hexagonal SrAgP (#194), Li incorporated on the Sr sublattice
functional: r²SCAN with HSE06 band edges
(-1/0) level relative to the valence band maximum: 0.01 eV
(-1/0) level's depth below the conduction band minimum: 0.88 eV

cassiterite (stannic oxide), Zn–Zn complex (Zn_Sn–Zn_Sn)
functional: HSE06 hybrid DFT
remark: the host may rearrange around Zn_Sn–Zn_Sn(-2)
E_bind for Zn_Sn⁻¹ + Zn_Sn⁻¹ -> (Zn_Sn-Zn_Sn)⁻² (isolated defects minus complex): 1.00 eV

orthorhombic C₂H₆N₄O₄PRb (#43), (110) face, top layer H, then O (out of O₂H₂), N, C (out of CH), H, H (out of CH), H, ON, OH₂ (out of O₂H₂), 2 N and O
functional: r²SCAN+rVV10
calculated E_gap at the surface: 5.26 eV

tetragonal Ag₂BeSnS₄ (#82), Sb incorporated on the Sn sublattice
functional: HSE06 hybrid DFT
(0/+1) level relative to the valence band maximum: 1.31 eV
(0/+1) level's depth below the conduction band minimum: 0.77 eV
(-1/0) level relative to the valence band maximum: 1.71 eV
(-1/0) level's depth below the conduction band minimum: 0.37 eV